DFT results

| Crystal | Case | Functional | Remark | Log10 of the Eyring rate per bond in s⁻¹ (80 °C, 1 mol/L of etchant) |
|---|---|---|---|---|
| Si(GeH3)(SiH3)(OH)-H + HF2⁻ (aqueous Si-H cleavage, SiGe cluster model) | 3 further explicit waters, etchant at 1 mol/L, associative path | r2SCAN-D4/SMD//B3LYP-D4 | this method missed its lab check; the change with temperature is unreliable | 5.0 |